Simulation summary

MACE-MPA-0 (machine-learned potential) run on Hf1 N4 Nb2 Zr1 [Pmmm, #47] finished: volume = 11.5 Å³ per atom
PBE+D3(BJ) run on Al4 S1 Se2 Te1 [P3m1, #156] finished: volume = 25.1 Å³ per atom